DFT results

Compound; Space group; Case; Functional; Result
thenardite (disodium sulfate); -; (001) surface plane, terminated by 2 O, with Na₂S beneath; r2SCAN; outer atoms move out from slab middle (O) 0.01 Å
ReO2F3; P21/c; (10-4) surface, ending in O0.5F0.5 (out of ReO2F2) over Re0.5O0.5F0.5 (out of ReO2F2), half a plane of F, half a plane of F, Re0.5O1.5F1.5 (out of ReO2F2), ReO1.5F1.5 (out of ReO2F2) and F; r²SCAN+rVV10; "outer atoms move out from slab middle (O) -0.03 Å; outer atoms move out from slab middle (F) 0.01 Å"